DFT results

Within r²SCAN ΔSCF, Sn on Hf's site next to W on Hf's site in monoclinic HfO2 (P21/c) (charge +2, atom: Sn with 6 O at 2.01 to 2.16 Å, part of the defect) (remark: such values missed their lab check, which had only other elements) is found to have a Sn 3d core-level shift with respect to Sn_Hf in the 0 charge state of 0.35 eV, an initial-state component of the Sn 3d XPS chemical shift, referenced to tin substituting for hafnium in the 0 charge state of 0.34 eV and a final-state component of the Sn 3d CLS (vs. Sn_Hf with q = 0) of 0.01 eV.
Within PBEsol ΔSCF on r²SCAN geometries, a defect pair of a Mg atom occupying an In lattice site and a Sn atom occupying an In lattice site (Mg_In–Sn_In) in zinc-blende InP (charge 0, atom: Sn with 4 P at 2.50 to 2.53 Å, part of the defect) (remark: such values missed their lab check, which had only other elements; one k-point can split like atoms by about 0.3 eV) is found to have a Sn 3d core-level shift with respect to Sn_In in the +1 charge state of -0.26 eV.
Within HSE06 ΔSCF on r²SCAN geometries, Sn on Ga's site next to interstitial H in zinc-blende GaAs (F-43m) (charge 0, atom: Sn with 1 H at 1.83 Å and 4 As at 2.59 to 2.83 Å, part of the defect) (remark: such values missed their lab check, which had only other elements; one k-point can split like atoms by about 0.3 eV) is found to have a Sn 3d core-level shift with respect to Sn_Ga in the +1 charge state of -0.73 eV.
Within HSE06 ΔSCF on r²SCAN geometries, a defect pair of a substitutional Sn impurity and a substitutional Te impurity (Sn_Si–Te_Si) in c-Si (charge 0, atom: Sn with 3 Si at 2.51 to 2.52 Å and 1 Te at 2.85 Å, part of the defect) (remark: such values missed their lab check, which had only other elements; one k-point can split like atoms by about 0.3 eV; less sure, as charge may have moved towards the hole) is found to have a Sn 3d core-level shift with respect to Sn_Si in the 0 charge state of 0.25 eV.